Simulation summary

rev-vdW-DF2 gives Mn substituting for Ta in HfTaNb₆ in Amm2, #38 (25% Mn substitution) an electronic density of states near the Fermi level (within about 0.4 eV) of 1.337 states/eV per atom.
GAM predicts that Rb₂TiF₅ in P4/mmm, #123 has an electronic density of states near the Fermi level (within about 0.4 eV) of 0.351 states/eV per atom, a spin polarisation in the vicinity of the Fermi level of 99.95 % and a largest on-site spin moment of 0.924 μB.
SCAN gives Pd substituting for vanadium in B2 VRu (25% Pd substitution) an electronic density of states near the Fermi level (within about 0.4 eV) of 0.858 states/eV per atom.
HISS gives a neutral Ti vacancy (14-fold site) in Ti6Al2P in P-62m (54-atom cell) an electronic density of states near the Fermi level (within about 0.4 eV) of 0.535 states/eV per atom.